Simulation summary

- Hf5N2 (space group C2/c), (301) slab, top layer Hf5N2, then Hf5N2: r²SCAN mean in-plane tensile surface stress 1.2 N/m
- Al2SiO5 (space group Pnnm): r²SCAN nearest-neighbour bond length d(Si–O) 1.62 angstrom, nearest-neighbour bond length d(Al–O) 1.82 angstrom